First-principles data

ScAl7N8 in Cm, K on Al's site, an ordered alloy, on the 2a site with 4 N neighbours at a mean 1.91 Å
functional: DFT-r2SCAN
potassium Bader net charge at a total defect charge of -2: 0.69 e

rhombohedral yttrium oxyfluoride, point defect K_{i}
functional: DFT-r2SCAN
remark: this charge state isn't settled; may be far off, from a poor partition
potassium Bader net charge at a total defect charge of +1: 0.77 e
potassium Bader net charge at a total defect charge of -2: 0.75 e
potassium Bader net charge at a total defect charge of -3: 0.74 e